Calculated properties

Q: What does DFT-r2SCAN give for Al diffusion along the coincidence interface of Rh(111) with N-terminated TiN(111) (matched at 16:13 surface cells, rotated by 13.9°, TiN strained by -0.4% and -0.4%) (remark: this method missed its lab check; an idealized interface)?
A: The relative energy of substitutional Al, referenced to the most stable Al state there is 0.00 eV and the energy of the Al_Rh–v_Rh pair above the most favourable Al configuration there is 0.42 eV.

Q: What does DFT-r2SCAN give for Al migration along a Σ3 [1-10](112) symmetric tilt boundary of bcc-Mo (remark: this method missed its lab check)?
A: The relative energy of substitutional Al, referenced to the most stable Al state there is 0.00 eV and the energy of the Al_Mo–v_Mo pair above the most favourable Al configuration there is 2.58 eV.

Task: estimate the DFT-r2SCAN result for Al diffusion along the Σ13 (510)[001] symmetric tilt grain boundary in fcc Cu (remark: this method missed its lab check).
Answer: relative energy of substitutional Al, referenced to the most stable Al state there 0.00 eV, energy of the Al_Cu–v_Cu pair above the most favourable Al configuration there 0.31 eV and energy penalty for Al as an interstitial or interstitialcy relative to its most stable state there 0.23 eV

Task: estimate the DFT-PBEsol result for Al diffusion along the coincidence interface of Ru(0001) with Ta-terminated WC-type TaN(0001) (16:13 coincidence cell, rotation angle 13.9°, TaN strained by 2.2% and 2.2%) (remark: the same calculation in r2SCAN missed its lab check; an idealized interface).
Answer: relative energy of substitutional Al, referenced to the most stable Al state there 0.00 eV and energy of the Al_Ru–v_Ru pair above the most favourable Al configuration there 1.43 eV

Task: estimate the DFT-PBEsol result for Al diffusion along the coincidence interface of Ru(0001) with Si-terminated 3C-SiC(111) (4:3 coincidence cell, rotation angle 30°, SiC strained by 1.4% and 1.4%) (remark: the same calculation in r2SCAN missed its lab check; an idealized interface).
Answer: relative energy of substitutional Al, referenced to the most stable Al state there 0.00 eV and energy of the Al_Ru–v_Ru pair above the most favourable Al configuration there 2.04 eV